crystal & symmetry & theory & remark & hole effective mass m_h* harmonically averaged over directions [m0] \\
\hline
orthorhombic PbGeSSe & Pmn2₁, no. 31 & DFT (PBE) & doubtful & 0.501 \\